DFT results

We ran r²SCAN on MnPd14Sb (space group P4/mmm) and found that its mean Bader charge on manganese atoms is 0.98 e, its mean Bader charge on palladium atoms is -0.12 e and its mean Bader charge on antimony atoms is 0.75 e.